r2SCAN+rVV10 predicts that NaLiC2O4·8H2O [#2] has a magnetic moment of 0.0 μB per atom.
DFT (r2SCAN) predicts that In7Ge3 [C2/m] has a magnetic moment of 0.0 μB per atom.
DFT (r2SCAN) predicts that Mn3TiN3 [#36] has a magnetic moment of 0.0 μB per atom.
DFT (r2SCAN) predicts that Ni2AlSi [Fm-3m] has a magnetic moment of 0.0 μB per atom.
DFT (r2SCAN) predicts that Ti6MnGe [#166] has a magnetic moment of 0.0 μB per atom.
DFT (r2SCAN) gives Mn7C [#2] a magnetic moment of 0.0 μB per atom.
DFT (r2SCAN) gives Ta2ReOs [Fm-3m] a magnetic moment of 0.0 μB per atom.
DFT (r2SCAN) gives HgGaAsTe [#156] a magnetic moment of 0.0 μB per atom.
r2SCAN+U gives NiTe2O5 [Pnma] a magnetic moment of 0.0 μB per atom.
revTPSS gives Fe3Co3Be2 [#99] a magnetic moment of 1.3 μB per atom.
DFT (r2SCAN) gives NiZn2Al [#194] a magnetic moment of 0.0 μB per atom.
DFT (r2SCAN) gives Rb2Na2InTi4SbTe8 [Cm] (remark: the magnetic order is undecided) a magnetic moment of 0.2 μB per atom.
r2SCAN+rVV10 gives TiRuS3 [#2] a magnetic moment of 0.0 μB per atom.
DFT (r2SCAN) gives VRu4Si3 [#229] (remark: the magnetic order is undecided) a magnetic moment of 0.1 μB per atom.
r2SCAN+U predicts that Ra2Ni2O5 [R32] has a magnetic moment of 0.0 μB per atom.
DFT (r2SCAN) gives Nd2Zr3N3 [#123] (remark: 4f moments left out) a magnetic moment of 0.0 μB per atom.
r2SCAN+rVV10 gives ScGe3As5 [#160] a magnetic moment of 0.0 μB per atom.
r2SCAN+rVV10 predicts that Sn2Sb2O5 [#20] has a magnetic moment of 0.0 μB per atom.
DFT (r2SCAN) gives Ni2Pd4Cu3 [#139] (remark: the magnetic order is undecided) a magnetic moment of 0.2 μB per atom.
DFT (r2SCAN) predicts that Sr2VO4F [#57] has a magnetic moment of 0.0 μB per atom.
DFT (r2SCAN) gives CsCl-type MgO a magnetic moment of 0.0 μB per atom.
DFT (r2SCAN) gives Co2Ru5 [#12] (remark: the magnetic order is undecided) a magnetic moment of 0.6 μB per atom.
DFT (r2SCAN) predicts that Sr2MoOS3 [#4] has a magnetic moment of 0.0 μB per atom.
DFT (r2SCAN) predicts that Ti4Ru3Cu3 [P4/mmm] has a magnetic moment of 0.0 μB per atom.